First-principles data

[HSE] ordered Mg0.25Cd0.5Zn0.25S [P-42m]: volume per atom = 23.3 Å³/atom